We ran DFT-r2SCAN on a complex of a substitutional In impurity at the Hf site and an O-site vacancy in m-HfO2 (charge -1, on the O site with 3 Hf at 2.04 to 2.14 Å, atom: Hf with 6 O at 2.00 to 2.23 Å, 2.2 Å from the defect) and found that its Bader charge of Hf (ground state) is 2.53 e and its change in the Bader charge of Hf (from the perfect crystal) is -0.12 e.